Simulation summary

Calculations on KRbMg3GeP4 in #3 with PBEsol (remark: doubtful) yield a static relative permittivity of 14.3.
Calculations on SrCaW2O8 in #82 with r2SCAN+D3(BJ) yield a static relative permittivity of 9.7.
With r2SCAN, we obtain for KCuC2 in #123 a static relative permittivity of 6.2.
With r2SCAN, we obtain for ScLiS2 in #160 a static relative permittivity of 13.6.
With r2SCAN, we obtain for ilmenite-type lithium metaniobate in #148 (ε_biax = +1% in the (0001) plane) a static relative permittivity of 23.5. Measurements on unstrained LiNbO3 (R3c) find a static permittivity of 28 (single crystal, 298 K, component along modulating field).
With PBEsol, we obtain for Cs2Sn2O3 in #166 (remark: doubtful) a static relative permittivity of 10.7.
Calculations on cubic pyrochlore calcium pyrotantalate (2.5 GPa) with r2SCAN yield a static relative permittivity of 55.4. In the lab, Ca2Ta2O7 (monoclinic weberite polytype) at ambient pressure shows a static permittivity of 22.6 (ceramic, microwave frequency, corrected for porosity).
Calculations on NaCd2AlS4 in I-42m with r2SCAN yield a static relative permittivity of 7.8.
Calculations on In3Ga3AlP7 in #160 with PBEsol (remark: doubtful) yield a static relative permittivity of 13.1.
Calculations on HfSi2O6 in #8 with PBEsol yield a static relative permittivity of 14.1.
Calculations on La2Al2O2Se3S in #26 with PBEsol yield a static relative permittivity of 20.2.
Calculations on InAl3Ga2N6 in #8 (ε_biax = -1.5% in the (001) plane) with PBEsol yield a static relative permittivity of 9.7.
With r2SCAN+D3(BJ), we obtain for BeCdO2 in #115 a static relative permittivity of 11.3.
Calculations on Ra2LaSbO6 in #148 (under uniaxial strain of +1.5% in the [11-20] direction, other dimensions fixed) with PBEsol yield a static relative permittivity of 27.8.
Calculations on AgAlSe2O8 in C2/m with r2SCAN yield a static relative permittivity of 8.1.
With PBEsol, we obtain for Ba2SH2 in #164 (1.5 GPa) a static relative permittivity of 10.4.